Computed values

| compound | space group | system | theory | remark | lowest resonant phonon-scattering frequency (sharp or broad, from the scattering phase shifts) [THz] |
|---|---|---|---|---|---|
| ZnO (zinc(II) oxide) | - | P_Zn, charge +3 | PBEsol (partly with r2SCAN force constants) + T-matrix | not checked against measurements; the defect's scattering is probably a little low; a charged defect's resonance can depend on the cell's size | 2.0 |
| beta-carborundum | - | Sr_Si, charge +2, 2 unpaired electrons | PBEsol (partly with r2SCAN force constants) + T-matrix | not checked against measurements; the defect's scattering is probably a little low; a charged defect's resonance can depend on the cell's size; leaves out scattering by the defect's spin or reorientation; from a small supercell, whose images affect the defect strongly | 1.8 |
| ZnInGaO4 (IGZO) | R3m | Si_O, ordered model, (1 Zn + 3 In)-coordinated O site, charge +4, Si relaxed off the site, like an interstitial beside a vacancy | r2SCAN + T-matrix | not checked against measurements; the defect's scattering is probably a little low; a charged defect's resonance can depend on the cell's size; the real, disordered material conducts heat much less well; rough, as an atom is too loosely held to be harmonic | 1.1 |
| BN (boron nitride) | F-43m | O_i, charge +1, 1 unpaired electron | HSE06 (partly with r2SCAN force constants) + T-matrix | not checked against measurements; the defect's scattering is probably a little low; a charged defect's resonance can depend on the cell's size; leaves out scattering by the defect's spin or reorientation; from a small supercell, whose images affect the defect strongly | 10 |
| C (carbon) | Fd-3m | Ti_C, neutral | PBEsol (partly with r2SCAN force constants) + T-matrix | not checked against measurements; from a small supercell, whose images affect the defect strongly | 7.8 |
| InAs (indium(III) arsenide) | - | Ti_In, charge +1 | r2SCAN + T-matrix | not checked against measurements; the defect's scattering is probably a little low; a charged defect's resonance can depend on the cell's size; the host's gap nearly or wholly closes in this functional | 2.4 |
| wurtzite BeO | P63mc | interstitial N, charge -1 | r2SCAN + T-matrix | not checked against measurements; the defect's scattering is probably a little low; a charged defect's resonance can depend on the cell's size | 6.1 |
| GaN (gallium(III) nitride) | - | Se_N, charge +1 | PBEsol (partly with r2SCAN force constants) + T-matrix | not checked against measurements; the defect's scattering is probably a little low; a charged defect's resonance can depend on the cell's size | 3.2 |